Computed values

a-SiO2 with an OH site density of 4.1 sites/nm², p-toluidine adsorbed, 1.45 nm² of surface per supercell / optB88-vdW//r2SCAN+rVV10 (remark: not checked against measurements; one patch of a glass that a learned potential made; the slab has a lower form) / ΔE_ads for the molecularly adsorbed state (negative = stable) -1.37 eV